compound	space group	functional	remark	ΔH_mix relative to UN₂ (Fm-3m) and WN₂ (Fm-3m) [meV/atom]
UW₃N₈	Pm-3m	GGA-PBEsol	doubtful: the cell and its end members may not have kept one structure	47.72